monoclinic SnWO₅ [C2, monoclinic], uniaxial [010] strain of +2%; evGW@r2SCAN; calculated direct band gap 4.840 eV
rhombohedral MgCN₂ [R3̄m, rhombohedral], uniaxial [0001] strain of -1%; GGA-PBEsol; calculated direct band gap 4.445 eV
monoclinic C₃₄H₂₄Se₂ [C2/c, monoclinic]; HSE06+D3(BJ); calculated direct band gap 1.256 eV
monoclinic HfRe₂S₃Se₂Te [Cm, monoclinic]; PBE0 (remark: doubtful: the step to a band edge, which was taken from another method's bands, may not hold here); calculated direct band gap 2.168 eV